Computed values

## Ni2TlSe2 in I4/mmm
r2SCAN+rVV10 results
maximum atomic magnetic moment μ_max: 0.75 Bohr magnetons
magnetization: 0.00 T
absolute value of the spin polarization at E_F: 0.0 %
energy by which FM order is favored over the best competing order: -9 meV per magnetic atom

## NaFeS2O8 in C2/m
r2SCAN+U results
maximum atomic magnetic moment μ_max: 4.03 Bohr magnetons
magnetization: 0.00 T
energy by which FM order is favored over the best competing order: -10 meV per magnetic atom

## B2 CoHf
DFT-PBE results
maximum atomic magnetic moment μ_max: 1.06 Bohr magnetons
magnetization: 0.34 T
absolute value of the spin polarization at E_F: 29 %
energy by which FM order is favored over the best competing order: 27 meV per magnetic atom

## Gd2PBr2 in P-3m1
r2SCAN+rVV10 results
maximum atomic magnetic moment μ_max: 7.02 Bohr magnetons
magnetization: 0.00 T
absolute value of the spin polarization at E_F: 0.0 %
energy by which FM order is favored over the best competing order: -10 meV per magnetic atom